Task: estimate the rVV10 result for PbCdSn2S4 (Pm).
Answer: polycrystalline shear modulus in the Voigt-Reuss-Hill approximation 16.85 GPa, polycrystalline Young's modulus (Hill) 43.70 GPa and Voigt-Reuss-Hill Poisson ratio ν_VRH 0.296

Task: estimate the SevenNet-l3i5 (machine-learned potential) result for ScIn5Sb2Te4 (P1).
Answer: polycrystalline shear modulus in the Voigt-Reuss-Hill approximation 14.33 GPa, polycrystalline Young's modulus (Hill) 37.82 GPa, highest Γ-point phonon frequency of the simulation cell 179.0 cm-1, energy relative to the composition-weighted average of Sc3SbTe2 and In3SbTe2 in their C2/c forms -3.315 meV atom⁻¹, Voigt-Reuss-Hill Poisson ratio ν_VRH 0.319 and longitudinal sound speed in the polycrystalline material 2.918 km/s